crystal & symmetry & system & theory & remark & energy of formation [eV] \\
\hline
ThCr2Si2-type Co$_{2}$LaSi$_{2}$ & - & neutral silicon vacancy, 25-atom cell, from the pure elements & AM05 & doubtful: it includes the strain energy of another functional's geometry & 3.83 \\
Nb3Ru7Ir2 & P-4m2 & neutral Ir vacancy, 48-atom cell, from the pure elements & DFT-HSE06 & doubtful: it includes the strain energy of another functional's geometry & 3.62 \\
NbNi$_{2}$Sn intermetallic & Fm$\bar{3}$m, no. 225 & neutral tin-on-niobium antisite, 32-atom cell, from the pure elements & OFR2 & doubtful: it includes the strain energy of another functional's geometry & 1.08 \\
Cu3SbSe4 & P-43m & neutral Cu vacancy, 32-atom cell, from the pure elements & DFT-HSE06 & doubtful: it includes the strain energy of another functional's geometry & 1.06 \\
AgCu2SbS4 & I-42m & neutral Ag vacancy, 32-atom cell, from the pure elements & DFT-r2SCAN & - & 0.58 \\
MnRh intermetallic & Pm$\bar{3}$m, no. 221 & neutral rhodium vacancy, 32-atom cell, Mn-rich & DFT-PBEsol & - & 2.05 \\
NbMnPt$_{14}$ intermetallic & P4/mmm, no. 123 & neutral platinum vacancy (site 3 of 5), 32-atom cell, from the pure elements & PET-OMat-S (machine-learned potential) & - & 1.61 \\
copper indium aluminum oxide (Cu$_{4}$In$_{3}$AlO$_{8}$) & C2/m, no. 12 & neutral copper vacancy (2-fold site), 32-atom cell, from the pure elements & DFT-r2SCAN & - & 1.28 \\
palladium chromium telluride (PdCr$_{2}$Te$_{4}$) & I4$_{1}$/amd, no. 141 & neutral chromium vacancy, 28-atom cell, from the pure elements & DFT-HSE06 & doubtful: it includes the strain energy of another functional's geometry & 2.67 \\
Al$_{4}$InP$_{4}$As & Imm2, no. 44 & neutral phosphorus vacancy (site 2 of 4), 30-atom cell, from the pure elements & DFT-PBEsol & - & 4.08 \\
zirconium titanium niobium nitride (Zr$_{4}$TiNbN$_{6}$) & P3m1, no. 156 & neutral zirconium-on-niobium antisite, 48-atom cell, from the pure elements & DFT-PBEsol & - & -1.54 \\
Ca$_{4}$Mg$_{3}$ intermetallic & R$\bar{3}$, no. 148 & neutral calcium interstitial, 28-atom cell, Ca-rich & DFT-r2SCAN & - & 1.32 \\
La8Si5As & I-4 & neutral As-on-Si antisite (site 1 of 2), 28-atom cell, from the pure elements & r2SCAN+SOC & doubtful: it includes the strain energy of another functional's geometry & -1.86 \\
HgSnAs2 & I-42d & neutral Hg-on-As antisite, 32-atom cell, from the pure elements & DFT-PBEsol & - & 0.72 \\
matlockite-type BaFI & P4/nmm & neutral F interstitial, 24-atom cell, from the pure elements & vdW-DF2 & doubtful: it includes the strain energy of another functional's geometry & -1.48 \\
titanium aluminum oxide (Ti$_{2}$AlO) & P6$_{3}$/mmc, no. 194 & neutral oxygen vacancy, 32-atom cell, from the pure elements & DFT-r2SCAN & - & 5.67 \\
MgLa3In12 & P4/mmm & neutral In vacancy (site 4 of 5), 32-atom cell, from the pure elements & r2SCAN+D3(BJ)-ATM & - & 1.51 \\
protactinium diphosphide & P4/nmm, no. 129 & neutral phosphorus vacancy (8-fold site), 24-atom cell, P-rich & DFT-r2SCAN & - & 1.58 \\
rubidium sodium aluminum hydride (Rb$_{2}$NaAlH$_{6}$) & Fm$\bar{3}$m, no. 225 & neutral sodium vacancy, 40-atom cell, from the pure elements & r2SCAN+D3(BJ) & - & 3.01 \\
Pd5CuIn2 & Pbam & neutral N interstitial, 32-atom cell, from the pure elements & r2SCAN+SOC & doubtful: it includes the strain energy of another functional's geometry & 2.33 \\
Al$_{2}$Ga$_{3}$As$_{4}$Sb & Cm, no. 8 & neutral gallium vacancy (site 3 of 3), 30-atom cell, from the pure elements & PET-OMat-S+D3(BJ) (machine-learned potential) & - & 2.28 \\
CsGdCdSe3 & Cmcm & neutral Cd vacancy, 36-atom cell, from the pure elements & DFT-HSE06 & doubtful: it includes the strain energy of another functional's geometry & 3.66 \\
SnGe$_{14}$C & P3m1, no. 156 & neutral tin vacancy, 64-atom cell, from the pure elements & DFT (LDA) & doubtful: it includes the strain energy of another functional's geometry & 2.04 \\
SnGe$_{3}$Si$_{2}$N$_{8}$ & C2/m, no. 12 & neutral germanium vacancy (6-fold site), 28-atom cell, from the pure elements & AM05 & doubtful: it includes the strain energy of another functional's geometry & 6.42 \\